| crystal | symmetry | functional | magnetic moment [μB per atom] |
|---|---|---|---|
| PdPt4SnP | P4/mmm | r²SCAN | 0.0 |